Computed values

Crystal	System	Theory	Remark	Result
amorphous SiO<sub>2</sub> with 4.1×10¹⁴ OH/cm²	reaction [C8H17O3P]H* + RuO4 → [C8H17O3P]ORuO2(OH)* at a full inhibitor layer of octylphosphonic acid (bound by OctPO3H2 + OH* → PC8H18O3* + H2O; 4.1 per nm²), less one molecule per cell,, 1.45 nm² of surface per supercell	rev-vdW-DF2//r2SCAN+rVV10	not checked against measurements; an unconfirmed saddle; one patch of a glass that a learned potential made; the reference layer relaxed to a lower form; the slab has a lower form	ΔE‡ relative to the separated reactants 0.78 eV; ΔE‡ (from the adsorbed state) 1.26 eV
amorphous Al<sub>2</sub>O<sub>3</sub> with 7.2×10¹⁴ OH/cm²	reaction [C3H4F3S]* + MoCl5 → Cl* + [C3H4F3S]MoCl4 at a full inhibitor layer of CF3C2H4SH (bound by CF3C2H4SH + OH* → C3H4SF3* + H2O; 2.7 per nm²), less one molecule per cell,, 1.11 nm² of surface per supercell	rev-vdW-DF2//r2SCAN+rVV10	not checked against measurements; from a constrained structure, not a true saddle; one patch of a glass that a learned potential made; the products lie above the transition state; the slab has a lower form	ΔE‡ relative to the separated reactants -1.23 eV
amorphous HfO2 with 6.7 OH per nm²	reaction [C4H9O3P]H* + MoO2Cl2 → [C4H9O3P]MoO2Cl* + HCl at a full inhibitor layer of butylphosphonic acid (bound by BuPO3H2 + OH* → PC4H10O3* + H2O; 3.3 per nm²), 1.19 nm² cell	optB88-vdW//r2SCAN+rVV10	not checked against measurements; an unconfirmed saddle; one patch of a glass that a learned potential made	ΔE‡ relative to the separated reactants 0.04 eV; ΔE‡ (from the adsorbed state) 0.82 eV
bare Mo(110)	reaction Ru(tmm)(CO)3 → Ru(tmm)(CO)3* (between the inhibitors; Ru(tmm)(CO)3 = tricarbonyl(trimethylenemethane)ruthenium) at a full inhibitor layer of ethanol (bound by EtOH → C2H5O* + ½ H2; 5.9 per nm²), less one molecule per cell,, 1.54 nm² cell	optB88-vdW//r2SCAN+rVV10	not checked against measurements; a lower path may exist; the inhibitors move aside, over an unknown barrier; the reference layer relaxed to a lower form; the top may be a constrained point on the way into the layer	ΔE‡ relative to the separated reactants 0.91 eV; ΔE‡ (from the adsorbed state) 1.25 eV
amorphous SiCN:H with a hydrogen content of 39 at.% (simulation cell Si<sub>36</sub>N<sub>22</sub>C<sub>28</sub>H<sub>54</sub>)	reaction Si-H + H2O → Si-OH + H2 of one molecule with one Si-H bond, scission of one typical 1.5 Å bond, first shell of attacked Si: 1 H + 1 N + 2 C, of departing H: 1 Si	PBE0-D3(BJ) on r2SCAN+rVV10 geometries	barely checked against measurements; the glass is a bond-switching model; probably about 0.2 eV too low, to judge by coupled cluster on molecules	energy of the transition state with respect to the separated reactants (free molecule and glass) 1.58 eV; reaction barrier measured from the molecule's most stable state beside the bond 2.02 eV
bare (100) face of TiN	reaction MoCl5 → MoCl4* + Cl* at a full inhibitor layer of bis(dimethylamino)dimethylsilane (bound by SiMe2(NMe2)2 → SiC4H12N* + C2H6N*; 1.1 per nm²), 1.78 nm² of surface per supercell	r2SCAN+rVV10	not checked against measurements; from a constrained structure, not a true saddle; other bonds change too	ΔE‡ relative to the separated reactants -4.56 eV; ΔE‡ (from the adsorbed state) 0.06 eV; ΔE<sub>TS</sub> = E<sub>TS</sub>(with inhibitor) − E<sub>TS</sub>(without inhibitor), best site on each surface 1.07 eV
hydroxylated monoclinic ZrO2(-111), with 4.5 bridging OH per nm²	reaction O-[C5H13O2Si]* + MoO2Cl2 → O-MoO2Cl* + [C5H13O2Si]Cl* at a full inhibitor layer of trimethoxy(propyl)silane (bound by Si(nPr)(OMe)3 + H* → SiC5H13O2* + CH4O; 2.3 per nm²), less one molecule per cell,, 1.33 nm² cell	rev-vdW-DF2//r2SCAN+rVV10	not checked against measurements	ΔE‡ relative to the separated reactants -0.07 eV; ΔE‡ (from the adsorbed state) 2.01 eV; adsorbed-product state energy with respect to the isolated reactants -1.09 eV
bare (110) face of tungsten	reaction HfCl4 → HfCl3* + Cl* at a full inhibitor layer of butyl(dimethylamino)dimethylsilane (bound by SiMe2(nBu)(NMe2) → SiC8H20N* + ½ H2; 2.0 per nm²), 1.48 nm² of surface per supercell	optB88-vdW//r2SCAN+rVV10	not checked against measurements; from a constrained structure, not a true saddle; the inhibitors move aside, over an unknown barrier; the top may be a constrained point on the way into the layer	ΔE‡ relative to the separated reactants -0.74 eV; ΔE<sub>TS</sub> = E<sub>TS</sub>(with inhibitor) − E<sub>TS</sub>(without inhibitor), best site on each surface 1.70 eV
organosilicate glass (SiCOH) with CH3/Si = 1 (Si<sub>22</sub>C<sub>22</sub>O<sub>33</sub>H<sub>66</sub> model)	reaction Si-O + H2O → Si-OH + H-O of one molecule with one Si-O bond, minimum over the sampled bonds of this type	r2SCAN+rVV10	barely checked against measurements; the glass is a bond-switching model; probably about 0.2 eV too low, to judge by coupled cluster on molecules	energy of the transition state with respect to the separated reactants (free molecule and glass) 0.97 eV
bare (0001) face of ruthenium	reaction [C5H6O2]H* + HfCp(OMe)3 → [C5H6O2]Hf(C5H5)(OMe)2* + MeOH (HfCp(OMe)3 = (cyclopentadienyl)trimethoxohafnium) at a full inhibitor layer of acetylacetone (enol) (bound by Hacac → C5H7O2* + ½ H2; 2.5 per nm²), 1.57 nm² of surface per supercell	optB88-vdW//r2SCAN+rVV10	not checked against measurements	ΔE‡ relative to the separated reactants -0.09 eV; ΔE‡ (from the adsorbed state) 0.95 eV; adsorbed-product state energy with respect to the isolated reactants -0.85 eV; reaction energy from the separated reactants to the separated products -0.31 eV
H/Si(100)-(2×1) at one H per dimer atom	reaction Mo(PhEt)2 → Mo(PhEt)* + PhEt (with further changes of bonds; Mo(PhEt)2 = bis(ethylbenzene)molybdenum), 1.18 nm² of surface per supercell	r2SCAN+rVV10	this method missed its lab check on barriers; a lower path may exist; a structure isn't fully relaxed; from a constrained structure, not a true saddle	ΔE‡ relative to the separated reactants 1.50 eV
NH<sub>2</sub>/NH-terminated amorphous Si<sub>3</sub>N<sub>4</sub> (4.3 NH<sub>2</sub>/nm², 4.3 NH/nm²)	reaction [C5H7O2]* + Hf(NO3)4 → NO3* + [C5H7O2]Hf(NO3)3 at a full inhibitor layer of acetylacetone (enol) (bound by Hacac + NH2* → C5H7O2* + NH3; 3.4 per nm²), 1.16 nm² of surface per supercell	r2SCAN+rVV10	not checked against measurements; a higher saddle may lie on the way; from a constrained structure, not a true saddle; its edge-sharing tetrahedra may be unusually reactive; one patch of a glass that a learned potential made; the slab has a lower form	ΔE‡ relative to the separated reactants 2.68 eV; ΔE‡ (from the adsorbed state) 4.34 eV